Calculated properties

We ran r²SCAN on r²SCAN+rVV10 geometries on a surface Ru atom (bonded to 9 Ru, and to O and C of the adsorbate; 1.2 Å below the adsorbate-free surface's top heavy atom; one of 2 alike) beside reacted RuCpEt(CO)2 (split into C7H5O2Ru (on Ru) and C2H5 (on Ru)) on Ru(0001) slab with an ordered (2×2) overlayer of O adatoms in threefold hcp positions (¼ monolayer) (adsorbate coverage of 0.99 per nm²) (remark: other products may be lower) and found that its Q_Bader of Ru (ground state) is 0.19 e, its final-state Bader charge of Ru, including the core-hole charge is -0.12 e and its range (max − min) of Ru 3d5/2 shifts over like atoms in the initial-state approximation is 0.06 eV.